Calculated properties

## gas-phase reaction TiF<sub>4</sub> + PH<sub>3</sub> → Ti(PH<sub>2</sub>)F<sub>3</sub> + HF
transition-state theory with Eckart tunneling on ωB97M-V//ωB97X-D3(BJ) results
remark: this method missed its lab check on rates
log₁₀ of the rate coefficient in cm³ molecule⁻¹ s⁻¹ at 100 °C in the high-pressure limit: -36.4
log₁₀ of the rate coefficient in cm³ molecule⁻¹ s⁻¹ at 200 °C in the high-pressure limit: -31.4
log₁₀ of the rate coefficient in cm³ molecule⁻¹ s⁻¹ at 300 °C in the high-pressure limit: -28.1
log₁₀ of the rate coefficient in cm³ molecule⁻¹ s⁻¹ at 400 °C in the high-pressure limit: -25.8